Simulation summary

When Cu<sub>2</sub>CoS<sub>3</sub> (Pmmn, #59) (+1% uniaxial deformation along [001]) is calculated with PBEsol, the DOS within ~0.4 eV of E<sub>F</sub> is 0.670 states/eV per atom, the total energy per atom referenced to zero strain is 0.172 meV per atom and the uniaxial stress (tension positive) is 0.256 GPa.
When PdAgZnCd (F-43m, #216) is calculated with r2SCAN+SOC, the cell volume per atom is 16.3 Å^3/atom.
We ran TPSSh on MgZnHg2Te4 (I-42m) and found that its theoretical VBM–CBM gap is 1.05 eV.
When SiTe (C2) (+0.5% uniaxial strain along [100]) is calculated with rVV10, the cell volume per atom is 31.3 Å^3/atom.